DFT results

## HfTiW6 in Cmmm
HSE06 results
calculated band-gap energy: 0.00 eV

## MgO in F-43m
r2SCAN results
calculated band-gap energy: 4.35 eV
lab value: MgO (Fm-3m): band gap 7.6 eV

## ReB in Pnma, #62
HSE06 results
calculated band-gap energy: 0.00 eV

## NaAgZnSiTe4 in I-4, #82
HSE06 results
calculated band-gap energy: 2.12 eV

## diboron trisulfide in Cmc21, #36
r²SCAN+D3(BJ) results
calculated band-gap energy: 2.34 eV
lab value: B2S3 (phase not stated): band gap 3.7 eV

## NaHgI3 in C2/m
HSE06 results
calculated band-gap energy: 2.45 eV

## rock-salt zinc(II) oxide, +0.75% [001] uniaxial strain
HSE06 results
calculated band-gap energy: 2.48 eV
lab value: unstrained ZnO (hexagonal): band gap 3.3 eV (4 K, direct)

## Cs3LaSc2S6 in Cm
HSE06 results
calculated band-gap energy: 3.07 eV

## BeHgZnSe3 in Imm2, on the lattice of BeHgZnS3
LDA results
calculated band-gap energy: 1.10 eV

## ordered Ca2NCl0.5I0.5 in R-3m, #166
r²SCAN+D3(BJ)-ATM results
calculated band-gap energy: 2.66 eV

## CrAg3Te4 in P-43m
HSE06 results
calculated band-gap energy: 0.00 eV

## AlClBr2 in P1
DD-RSH-CAM+SOC results
calculated band-gap energy: 6.56 eV

## HfFe5 in F-43m, #216
r²SCAN+SOC results
calculated band-gap energy: 0.00 eV

## Co2NiSi3P6 in C2, #5
HSE06 results
remark: doubtful
calculated band-gap energy: 0.30 eV

## Cs3Ag2I in P4/mmm, #123
SCAN0 results
calculated band-gap energy: 1.34 eV

## ordered NaBeAs0.25P0.75 in I4mm, #107
HSE06 results
calculated band-gap energy: 2.18 eV

## ordered In0.375Ga0.375Al0.25P in R3m, #160
HSE06 results
calculated band-gap energy: 1.78 eV

## CrC4 in Pnnm, on the lattice of CrB4
HSE06 results
calculated band-gap energy: 0.00 eV

## ordered BeCdSe0.5Te1.5 in Fmm2, #42
HSE06 results
calculated band-gap energy: 2.21 eV

## RbMoSeO6 in P312, #149, lattice parameters set to RbMoTeO6 values
r²SCAN-L results
remark: doubtful: a missing or small moment may come from starting with too little spin, or none
calculated band-gap energy: 0.00 eV

## AlIrZn2 in I-4m2
PBEsol results
calculated band-gap energy: 0.00 eV

## Ag3NbS2TeSe in Cm, #8, biaxially strained by -2% in the (001) plane
HISS results
calculated band-gap energy: 2.27 eV

## TaWCoRu5 in Immm, #71
HSE06 results
calculated band-gap energy: 0.00 eV

## NaRhTe2 in R3m, #160
WC results
remark: doubtful: the gap is so narrow that the bands may be crossed or inverted
calculated band-gap energy: 0.09 eV